Calculated properties

According to MS2, corundum-type Mg4Ta2O9 has a mean electron mass of 1.16 electron masses. At the vdW-DF3-opt2 level, C2H6Se6 in P21/c shows a mean electron mass of 1.66 electron masses. According to HSE06+D3, C14H10N4O4 in P-1 (at 1.5 GPa) has a mean electron mass of 3.20 electron masses. According to GLLB-SC, Pb2CdS2Se in Imm2, No. 44 (+2.25% shear strain between [001] and [100]) has a mean electron mass of 0.20 electron masses. According to r²SCAN+D3(BJ), Hf2SnS4Se2 in P3m1, No. 156 has a mean electron mass of 0.49 electron masses. According to PBEsol+U, LaCuOTe in P4/nmm has a mean electron mass of 0.44 electron masses. According to DFT-PBEsol, YTaN2O in Fmmm, No. 69 (on the lattice of LaTaN2O) (remark: doubtful) has a mean electron mass of 0.40 electron masses. According to DFT-r2SCAN, Sc3GaAl4N8 in Cm, No. 8 (+1% biaxial strain in the (010) plane) has a mean electron mass of 0.35 electron masses. At the DFT-r2SCAN level, CuNbO3 in C2/m, No. 12 (+1.5% uniaxial strain along [001]) (remark: doubtful) shows a mean electron mass of 2.23 electron masses. According to vdW-DF-cx, HfSn2S2Se4 in Cm, No. 8 has a mean electron mass of 0.90 electron masses. According to SCAN+rVV10, ScBiS3 in R3c (+2% biaxial strain in the (0001) plane, other dimensions held) (remark: doubtful) has a mean electron mass of 0.66 electron masses. According to AM05, potassium tantalum oxide in Cmmm, No. 65 has a mean electron mass of 0.44 electron masses. In experiments on KTaO3 (phase not stated), the electron mass is 0.8 m_e (n-type, slightly oxygen-deficient, from transport, transport measurements).